We ran DFT-r2SCAN on an O atom (bonded to 1 In and 2 Ga; 2.77 Å from the defect) at interstitial H (charge +1; as a hydroxyl; nearest metals Ga at 2.4 Å, In at 2.5 Å, In at 2.7 Å, In at 2.9 Å and In at 3.0 Å) in amorphous InGaZnO4 (remark: such values missed their lab check; a learned potential made the glass) and found that its C_Q (e²qQ/h) of ¹⁷O is 5.35 MHz and its electric-field-gradient (EFG) asymmetry η is 0.12.